Simulation summary

[DFT-PBEsol] Cr3Mo3Si2 in R32, no. 155, uniaxially strained by +3% along [0001], zero transverse strain: mean distance to the closest neighbouring atom = 2.427 Å, min. Cr–1NN distance = 2.366 Å, longest Cr–neighbour distance in the first coordination sphere = 2.940 Å
[DFT-PBE] Ge4PbTi3 in Amm2, no. 38, in the unit cell of PbSi3Ge4: mean distance to the closest neighbouring atom = 2.618 Å, mean distance between the titanium site and the 4 closest atoms = 2.562 Å
[DFT-PBE] AgLiO3Si in Pm, no. 6, in the unit cell of LiAgCO3: mean distance to the closest neighbouring atom = 1.745 Å, mean distance between the silicon site and the 3 closest atoms = 1.626 Å
[DFT-PBEsol] NbO5Ta in Pmc21, no. 26, uniaxially strained by -4.5% along [100], zero transverse strain: mean distance to the closest neighbouring atom = 1.912 Å, min. O–1NN distance = 1.882 Å, longest O–neighbour distance in the first coordination sphere = 2.090 Å
[DFT-PBE] Hf2Si3C5 in R3m, +3% biaxial strain in the (0001) plane, other dimensions held: mean distance to the closest neighbouring atom = 1.976 Å, min. C–1NN distance = 1.871 Å, longest C–neighbour distance in the first coordination sphere = 2.130 Å
[DFT-PBEsol] Al2AsGaLa2 in Imm2, no. 44, +2.4% (001) biaxial strain, out-of-plane dimension fixed: mean distance to the closest neighbouring atom = 2.744 Å, min. As–1NN distance = 2.492 Å, longest As–neighbour distance in the first coordination sphere = 2.552 Å
[DFT-PBEsol] Cd2Mg3O5 in I4/mmm, no. 139, +2.4% (100) biaxial strain, out-of-plane dimension fixed: mean distance to the closest neighbouring atom = 2.192 Å, min. Mg–1NN distance = 2.078 Å, longest Mg–neighbour distance in the first coordination sphere = 2.333 Å
[DFT-PBEsol] AsIn4P2Sb in P-4m2, no. 115, +1.5% (001) biaxial strain, out-of-plane dimension fixed: mean distance to the closest neighbouring atom = 2.637 Å, min. As–1NN distance = 2.660 Å, longest As–neighbour distance in the first coordination sphere = 2.660 Å
[DFT-PBE] CMoSiW in Pmm2, no. 25, +1% (100) biaxial strain, out-of-plane dimension fixed: mean distance to the closest neighbouring atom = 2.301 Å, min. Mo–1NN distance = 2.217 Å, longest Mo–neighbour distance in the first coordination sphere = 2.517 Å
[PBE+D3(BJ)] SSeV in P3m1, no. 156, +2% (0001) biaxial strain, out-of-plane dimension fixed: mean distance to the closest neighbouring atom = 2.415 Å, min. S–1NN distance = 2.349 Å, longest S–neighbour distance in the first coordination sphere = 2.381 Å
[DFT (r2SCAN)] molybdenum diboride in P63/mmc, no. 194, uniaxially strained by +2.25% along [1-100], zero transverse strain: mean distance to the closest neighbouring atom = 1.947 Å, min. Mo–1NN distance = 2.224 Å, longest Mo–neighbour distance in the first coordination sphere = 2.383 Å
[DFT-PBE] CoNi2Si6 in P-3m1, no. 164, +1% (0001) biaxial strain, out-of-plane dimension fixed: mean distance to the closest neighbouring atom = 2.329 Å, min. Si–1NN distance = 2.292 Å, longest Si–neighbour distance in the first coordination sphere = 2.725 Å
[DFT-PBE] Ge3Si3Sn4 in Imm2, no. 44, uniaxially strained by +1.5% along [001], zero transverse strain: mean distance to the closest neighbouring atom = 2.579 Å, min. Si–1NN distance = 2.508 Å, longest Si–neighbour distance in the first coordination sphere = 2.637 Å
[DFT (r2SCAN)] W3MoGeSi7 in Pmm2, +1.5% shear strain between [001] and [010]: mean distance to the closest neighbouring atom = 2.585 Å, min. W–1NN distance = 2.592 Å, longest W–neighbour distance in the first coordination sphere = 2.680 Å
[DFT-PBE] Ge2Ni3PtSi2 in P4mm, no. 99, -3% (001) biaxial strain, out-of-plane dimension fixed: mean distance to the closest neighbouring atom = 2.361 Å, longest Pt–neighbour distance in the first coordination sphere = 2.800 Å
[DFT-PBEsol] Mn3Ru3Sn2 in P4mm, no. 99, in the unit cell of Mn3Co3Sn2: mean distance to the closest neighbouring atom = 2.576 Å, mean distance between the ruthenium site and the 12 closest atoms = 2.677 Å